DFT results

bare amorphous HfO$_2$ plus 10.0 HF/nm², recoil ejection of H from the surface, kick along the outward normal to the H atom, which has 1 H-F bond to the surface and lies 2.12 Å below the highest atom, 1.19 nm² cell at 0 K / HSE06 on r²SCAN geometries (remark: not checked against measurements; a learned potential made the glass) / rigid dissociation energy for loss of neutral H (no atoms relaxed): 6.44 eV